Simulation summary

formula & symmetry & system & method & remark & result \\
\hline
cubic InP (indium phosphide) & F-43m & beryllium on the indium sublattice at the In core of an undissociated 60° perfect dislocation, Burgers vector 1/2⟨110⟩, line along ⟨110⟩, glide plane (111), core structure: glide set, with a 5/7 ring and a single period, one defect per 16.7 Å of line & HSE06 on r2SCAN geometries & the same calculation in r2SCAN missed its lab check in Si; includes the potential of a charged line, which depends on the cell & binding energy to the dislocation (positive if they attract, charge -1) 0.56 eV \\
cubic Pt (platinum) & Fm-3m & Sc_Pt at the 60° 1/2⟨110⟩ dislocation, Burgers vector b = 1/2⟨110⟩, ξ = ⟨110⟩, glide on (111), linear defect density of 1 per 8.3 Å & RPBE on PBEsol geometries & the same calculation in r2SCAN missed its lab check in other metals & binding energy to the dislocation (positive if they attract) 0.16 eV \\
cubic Nb (niobium) & Im-3m & Fe solute substituting for Nb at the edge dislocation with Burgers vector 1/2⟨111⟩, Burgers vector b = 1/2⟨111⟩, ξ = ⟨112⟩, glide on (110), linear defect density of 1 per 8.0 Å & r2SCAN on PBEsol geometries & this method missed its lab check in other metals & binding energy to the dislocation (positive if they attract) 0.54 eV \\
cubic SiC (silicon carbide) & F-43m & Ni dopant on the Si sublattice at the C-core Lomer dislocation (pure edge), Burgers vector 1/2⟨110⟩, line along ⟨110⟩, glide plane (001), core structure: 5/7 ring, one defect per 12.3 Å of line & HSE06 on r2SCAN geometries & the same calculation in r2SCAN missed its lab check in Si; the crystal between the cell's cores is strongly sheared & binding energy to the dislocation (positive if they attract, charge -1) 1.10 eV; binding energy to the dislocation (positive if they attract, charge +1) 1.74 eV; binding energy to the dislocation (positive if they attract, charge 0) 1.18 eV \\
GaP & F-43m & interstitial Ni at the Ga core of the 30° Shockley partial, Burgers vector 1/6⟨112⟩, line along ⟨110⟩, glide plane (111), core structure: glide set, with its core atoms paired along the line, one defect per 15.4 Å of line & HSE06 on r2SCAN geometries & the same calculation in r2SCAN missed its lab check in Si & binding energy to the dislocation (positive if they attract, charge 0) 0.58 eV \\
hexagonal AlN (aluminum nitride) & P63mc & Ti substituting for Al at a mixed (a+c) threading dislocation, 1/3⟨11-23⟩ dislocation on (1-100), line parallel to [0001], energetically preferred core among those found, defect–defect distance along the line 10.0 Å & r²SCAN & this method missed its lab check in Si; may not be converged with the cell's size & binding energy to the dislocation (positive if they attract, Fermi level 0.9 eV above the valence band) 1.07 eV; binding energy to the dislocation (positive if they attract, Fermi level 3.58 eV above the valence band) 2.33 eV \\
cubic GaSb (gallium antimonide) & F-43m & gallium vacancy in the antimony core of the 30° Shockley partial, Burgers vector 1/6⟨112⟩, line along ⟨110⟩, glide plane (111), core structure: glide set, with its core atoms paired along the line, one defect per 17.3 Å of line & HSE06 on r2SCAN geometries & the same calculation in r2SCAN missed its lab check in Si; includes the potential of a charged line, which depends on the cell; an electronic state is unsure & binding energy to the dislocation (positive if they attract, Fermi level 0.1 eV above the valence band) 1.08 eV; binding energy to the dislocation (positive if they attract, Fermi level 0.65 eV above the valence band) 0.86 eV \\
cubic Si (silicon) & Fd-3m & Zr_i at the core of the undissociated screw dislocation, Burgers vector 1/2⟨110⟩, line along ⟨110⟩, core structure: glide set, reconstructed with a double period, one defect per 15.4 Å of line & r²SCAN & this method missed its lab check & binding energy to the dislocation (positive if they attract, Fermi level 0.21 eV above the valence band) 1.55 eV; binding energy to the dislocation (positive if they attract, Fermi level 0.57 eV above the valence band) 1.91 eV \\
cubic Ge (germanium) & Fd-3m & He interstitial at the 90° Shockley partial dislocation, Burgers vector 1/6⟨112⟩, line along ⟨110⟩, glide plane (111), core structure: glide set, with the double-period reconstruction, one defect per 16.1 Å of line & HSE06 on r2SCAN geometries & the same calculation in r2SCAN missed its lab check in Si; an electronic state is unsure & binding energy to the dislocation (positive if they attract, charge 0) 0.44 eV \\
cubic GaAs (gallium arsenide) & F-43m & nickel on the gallium sublattice at the Ga core of an undissociated 60° perfect dislocation, Burgers vector 1/2⟨110⟩, line along ⟨110⟩, glide plane (111), core structure: glide set, with a 5/7 ring and a single period, one defect per 16.0 Å of line & dielectric-dependent r2SCAN hybrid on r2SCAN geometries & the same calculation in r2SCAN missed its lab check in Si; includes the potential of a charged line, which depends on the cell & binding energy to the dislocation (positive if they attract, charge -1) 0.57 eV \\
cubic W (tungsten) & Im-3m & Sb_W at a ⟨100⟩-type edge dislocation, b = ⟨100⟩, line direction ⟨011⟩, slip plane (011), defect spacing of 8.9 Å along the line & PBEsol & the same calculation in r2SCAN missed its lab check & binding energy to the dislocation (positive if they attract) 2.26 eV \\
cubic AlAs (aluminum arsenide) & F-43m & Mg_Al at the As core of the 90° Shockley partial dislocation, Burgers vector 1/6⟨112⟩, line along ⟨110⟩, glide plane (111), core structure: glide set, with the double-period reconstruction, one defect per 16.1 Å of line & r²SCAN & this method missed its lab check in Si; includes the potential of a charged line, which depends on the cell & binding energy to the dislocation (positive if they attract, charge -1) 0.80 eV \\
BAs & F-43m & N on As's site at the B core of the 30° Shockley partial, Burgers vector 1/6⟨112⟩, line along ⟨110⟩, glide plane (111), core structure: glide set, with its core atoms paired along the line, one defect per 13.5 Å of line & dielectric-dependent r2SCAN hybrid on r2SCAN geometries & the same calculation in r2SCAN missed its lab check in Si & binding energy to the dislocation (positive if they attract, charge 0) 0.75 eV \\
cubic AlSb (aluminum antimonide) & F-43m & Cd substituting for Al at the Al core of a 90° Shockley partial, Burgers vector 1/6⟨112⟩, line along ⟨110⟩, glide plane (111), core structure: glide set, with the double-period reconstruction, one defect per 17.5 Å of line & r²SCAN & this method missed its lab check in Si; includes the potential of a charged line, which depends on the cell & binding energy to the dislocation (positive if they attract, charge -1) 0.07 eV \\